First-principles data

tetragonal TlBaCaY(C2O4)4·8H2O (I-4) / HSE06 hybrid DFT / computed bandgap 4.50 eV
monoclinic Cd1 K2 S4 Th1 (P2/m) / HSE06 hybrid DFT / computed bandgap 2.93 eV
cubic magnesium polonide (F-43m) / r²SCAN+rVV10 / computed bandgap 1.74 eV
monoclinic Nb6 Se13 Ti1 (P21/m) / r²SCAN+rVV10 / computed bandgap 0.00 eV